Calculated properties

Q: What does PBEsol give for a neutral Sb vacancy defect in Sc₄SnC₂Sb (space group P6̄m2) (32-atom host supercell)?
A: The density of states within about 0.4 eV of the Fermi level is 0.368 states/eV per atom.

Task: estimate the PBEsol result for Ru2Si (space group Pnma).
Answer: formation energy -0.43 eV/atom

Task: estimate the PET-OMat-S (machine-learned potential) result for the (112̄0) surface of NiPtBi₂ (space group P3̄m1) (thickness t = 10.7 Å).
Answer: surface energy 0.62 J/m2

Task: estimate the HSE06 result for Na₂Pd₃O₄ (space group Immm).
Answer: calculated widest gap near the Fermi level 2.025 eV and calculated gap between filled and empty levels 2.025 eV

Q: What does PBEsol give for Ge substituting for Ga (next to 3 As and 1 P) in Ga3Al3P2As4 (space group Pmm2) (1 in 6)?
A: The substitution energy is 1.40 eV.

Q: What does PBEsol give for AuNi₃In (space group C2/m)?
A: The formation energy is 0.01 eV/atom.

Task: estimate the HSE06 result for the (110) surface of EuHg (space group Pm3̄m) (thickness t = 10.7 Å).
Answer: spin polarisation near the Fermi level -2.80 % and largest spin moment on one atom 7.059 μB

Q: What does B1WC give for Cu₆SnWSe₈ (space group I4̄m2)?
A: The calculated widest gap near the Fermi level is 0.944 eV and the calculated gap between filled and empty levels is 0.944 eV.

Task: estimate the r2SCAN result for SrYMg₄Pt₂ (space group Pm).
Answer: density of states within about 0.4 eV of the Fermi level 0.526 states/eV per atom

Q: What does r2SCAN give for the (010) surface of InGaS₂Se (space group Cm) (thickness t = 7.6 Å)?
A: The surface energy is 0.30 J/m2.

Task: estimate the M06-SX result for a S dopant on an O site (site 1 of 2) in ferroelectric cesium dihydrogen arsenate (1-in-16 replacement).
Answer: calculated widest gap near the Fermi level 5.261 eV and calculated gap between filled and empty levels 5.261 eV

Task: estimate the optB86b-vdW result for Co₂Ni₃ (space group C2/m) (remark: doubtful: it includes the strain energy of another functional's geometry).
Answer: formation energy 0.00 eV/atom

Task: estimate the r2SCAN result for a Sn dopant on a Ga site in HfGaAl (space group P4/nmm) (1-in-8 replacement).
Answer: density of states within about 0.4 eV of the Fermi level 0.395 states/eV per atom

Task: estimate the r2SCAN result for Cr₂TiW₂N₅ (space group P3m1).
Answer: lattice constant a 2.813 Å and lattice constant c 13.54 Å

Q: What does HSE06 give for a Cu dopant on a Pt site (next to 4 Mg and 8 Pt) in MgPt₆Ga (space group P4/mmm) (1-in-24 replacement)?
A: The density of states within about 0.4 eV of the Fermi level is 0.508 states/eV per atom.

Q: What does HSE06 give for an Au dopant on a Pt site (next to 12 Pt) in Pt₇Cu (space group Fm3̄m) (1-in-28 replacement)?
A: The density of states within about 0.4 eV of the Fermi level is 0.815 states/eV per atom.

Q: What does PBEsol give for the (111) surface of Y₆Al₂O (space group Fm3̄m) (thickness t = 5.5 Å)?
A: The density of states within about 0.2 eV of the Fermi level is 1.188 states/eV per atom.

Task: estimate the r2SCAN result for the (10-11) surface of W6Ni7 (space group R-3m) (12.1 Å film).
Answer: mean distance to the nearest neighbour 2.448 Å, distance between the film's outermost nuclei 11.49 Å and shortest distance between two atoms 2.307 Å

Task: estimate the LDA result for an Ir dopant on a Co site in CsCl-type ScCo (1-in-16 replacement) (remark: doubtful).
Answer: net spin moment of the cell 0.107 μB and largest spin moment on one atom 0.015 μB

Q: What does DD-RSH-CAM give for a Ge dopant on a N site in Lu₂C₃N₆ (space group R32) (1-in-18 replacement)?
A: The calculated gap between filled and empty levels is 1.922 eV, the net spin moment of the cell is 1 μB and the largest spin moment on one atom is 0.112 μB.

Task: estimate the vdW-DF-cx result for a neutral C interstitial in Y₂Sc₂Ge₂N (space group I4/mmm) (supercell size: 35 atoms, reference: pure elements) (remark: doubtful: it includes the strain energy of another functional's geometry).
Answer: formation energy 0.97 eV

Q: What does HSE06 give for ordered Mg₀.₅Zn₀.₅Ge₂O₅ (space group C2)?
A: The formation energy is -1.87 eV/atom.

Q: What does HSE06 give for a Sn dopant on a Ga site (site 1 of 2) in ordered Hf₀.₅Ti₀.₅FeIrGa (space group P4̄m2) (1-in-8 replacement)?
A: The net spin moment of the cell is 1 μB and the largest spin moment on one atom is 0.741 μB.

Task: estimate the BEEF-vdW result for Ca2CdSb2 (space group Pnma) (remark: doubtful: it includes the strain energy of another functional's geometry).
Answer: formation energy -0.77 eV/atom

Q: What does PBEsol give for the (100) surface of manganese aluminum (MnAl) (space group Pmma) (thickness t = 8.5 Å)?
A: The surface energy is 1.94 J/m2.

Task: estimate the vdW-DF-cx result for the (100) surface of ZrCoSi (space group Pnma) (thickness t = 16.0 Å) (remark: doubtful: it includes the strain energy of another functional's geometry).
Answer: surface energy 2.82 J/m2

Task: estimate the PET-OMAD-S (machine-learned potential) result for the (010) surface of Ca₅As₄P₄ (space group C2/m) (thickness t = 18.1 Å).
Answer: surface energy 0.57 J/m2

Q: What does HISS give for the (101̄0) surface of CuAuO₂ (space group P6₃/mmc) (thickness t = 12.9 Å)?
A: The net magnetic moment is 0.32 μB/atom.

Task: estimate the r2SCAN result for a neutral La antisite on the Ir site (site 3 of 3) in La₂TiIr₄P₃ (space group P4̄m2) (30-atom host supercell).
Answer: mean outward shift of the defect site's first shell of neighbours 0.151 Å and largest shift of a host atom 0.450 Å

Task: estimate the r2SCAN result for the (10-10) surface of Sc2Fe3Cu (space group P63/mmc) (4.2 Å film).
Answer: density of states within about 0.2 eV of the Fermi level 0.839 states/eV per atom, spin polarisation near the Fermi level -44.29 % and largest spin moment on one atom 2.829 μB

Q: What does PBEsol give for a neutral Si vacancy defect (next to 3 Hf, 5 Si and 2 Ti) in ordered Hf₀.₅Ti₀.₅Ge₀.₂₅Si₁.₇₅ (space group C2) (24-atom host supercell)?
A: The density of states within about 0.4 eV of the Fermi level is 0.468 states/eV per atom.

Task: estimate the PET-OMAD-S (machine-learned potential) result for RhPt4 (space group R-3m).
Answer: elastic constant C44 54.39 GPa, Poisson's ratio (Hill average) 0.380, longitudinal speed of sound in a polycrystal 4.260 km/s, transverse speed of sound in a polycrystal 1.875 km/s and elastic Debye temperature 257.2 K